Calculated properties

## rhombohedral Fe5Al2 intermetallic (R-3m)
DFT (r2SCAN) results
magnetic moment: 1.7 μB/atom

## A-type Gd2O3, (11-20)-oriented surface, film thickness 5.6 Å
PBEsol+SOC results
magnetic moment: 2.8 μB/atom

## FeRhPd (P4/nmm)
DFT (LDA) results
magnetic moment: 0.9 μB/atom

## rhombohedral NiAgCu2 intermetallic (R3m), (11-20)-oriented surface, film thickness 5.3 Å
HISS results
magnetic moment: 0.2 μB/atom